When orthorhombic Fe-Zn compound Fe4Zn (space group No. 69) is calculated with DFT-r2SCAN, the magnetization M is 2.11 μ_B/atom.